DFT results

r²SCAN gives the (101̄4) rhombohedral AgRuF₆ surface (R3̄, no. 148) (F-terminated, with F beneath) a tensile surface stress averaged over directions of 0.3 N/m. r2SCAN+rVV10 predicts that the (100) orthorhombic La₃CBi surface (Pnma, no. 62) (La-terminated, with La and C beneath) has a tensile surface stress averaged over directions of 0.7 N/m. r2SCAN+rVV10 gives the (11-1) surface of MgAu2F8 (C2/m) (ending in F over F, Au (out of AuF), F (out of AuF), F and Mg) a tensile surface stress averaged over directions of -0.1 N/m. r²SCAN predicts that the (010) surface of RbCON4H (P-1) (ending in Rb over O) has a tensile surface stress averaged over directions of -0.1 N/m. r2SCAN+rVV10 gives the (101̄1) t-Te surface (Te-terminated, with Te and Te beneath) a tensile surface stress averaged over directions of 0.0 N/m. r²SCAN predicts that the (011) surface of Hf2N2S (Immm) (ending in N over Hf) has a tensile surface stress averaged over directions of 0.6 N/m. r²SCAN gives the (010) orthorhombic YWN₃ surface (Ama2, no. 40) (N-terminated, with W beneath) a tensile surface stress averaged over directions of 4.1 N/m. r²SCAN predicts that the (101) chalcopyrite TlCuS₂ surface (terminated by half a plane of S, with Cu beneath) has a tensile surface stress averaged over directions of 0.5 N/m. r²SCAN gives the (100) surface of ZrPdSb (Pnma) (ending in Zr over Pd) a tensile surface stress averaged over directions of -1.8 N/m. r²SCAN predicts that the (111) surface of L12 Ni3Sn (Pm-3m) (ending in Ni3Sn over Ni3Sn) has a tensile surface stress averaged over directions of 3.1 N/m. r²SCAN gives the (101) tetragonal LaNi₂P₂ surface (I4/mmm, no. 139) (P-terminated, with Ni beneath) a tensile surface stress averaged over directions of 2.0 N/m. r²SCAN predicts that the (100) tetragonal Ni₅InP surface (P4/mmm, no. 123) (terminated by half a plane of Ni₂In, with Ni₃P beneath) has a tensile surface stress averaged over directions of 1.5 N/m. r²SCAN predicts that the (110) cubic perovskite SrFeO₃ surface (terminated by half a plane of O, with SrFeO beneath) has a tensile surface stress averaged over directions of 0.3 N/m. r²SCAN predicts that the (11-20) surface of delafossite AgScO2 (R-3m) (ending in AgScO2 over AgScO2) has a tensile surface stress averaged over directions of 0.1 N/m. r²SCAN predicts that the (001) tetragonal IrAl₄Ge surface (I4₁/amd, no. 141) (terminated by half a plane of Al, with IrGe beneath) has a tensile surface stress averaged over directions of 1.2 N/m. r²SCAN gives the (001) surface of Y2BiWO8 (Cmmm) (ending in half a plane of BiO2 over Y) a tensile surface stress averaged over directions of 1.8 N/m. r²SCAN predicts that the (011) orthorhombic LuZn₂ surface (Imma, no. 74) (Zn-terminated, with Lu beneath) has a tensile surface stress averaged over directions of 0.8 N/m. r2SCAN+rVV10 gives the (111̄) monoclinic Rb₂C₆O₄Br₂·2H₂O surface (P2₁/c, no. 14) (terminated by Br (out of BrH), with half a plane of Rb₂O₂, H (out of BrH) and OH beneath) a tensile surface stress averaged over directions of 0.0 N/m. r2SCAN+U predicts that the (010) surface of Sc2CrF8 (C2/m) (ending in 2 F over Sc2CrF4) has a tensile surface stress averaged over directions of 1.3 N/m. r2SCAN+rVV10 gives the (010) surface of In2Se (Pnnm) (ending in In over Se) a tensile surface stress averaged over directions of 0.2 N/m. r²SCAN predicts that the (111) surface of Ba2NiOsO6 (Fm-3m) (ending in half a plane of Ni over BaO3) has a tensile surface stress averaged over directions of -0.7 N/m. r²SCAN gives the (101) tetragonal NdRh₂P₂ surface (P4/nmm, no. 129) (P-terminated, with Rh beneath) a tensile surface stress averaged over directions of 1.2 N/m. r²SCAN predicts that the (11-20) surface of Zr3Pd4 (R-3) (ending in half a plane of Pd over Zr) has a tensile surface stress averaged over directions of 1.4 N/m. r2SCAN+rVV10 predicts that the (010) monoclinic Sr₃ScSb₃ surface (P2₁/c, no. 14) (Sb-terminated, with Sr, half a plane of Sr, half a plane of Sr and ScSb₂ beneath) has a tensile surface stress averaged over directions of 0.0 N/m.